First-principles data

Crystal, Space group, Method, Remark, Energy of mixing from PtSi and PdSi in the Pnma structure [meV/atom]
PdPtSi2, Pmn21, AM05, doubtful: it includes the strain energy of another functional's geometry, -9.972
Pt3PdSi4, Pm, DFT (LDA), doubtful: it includes the strain energy of another functional's geometry, -6.925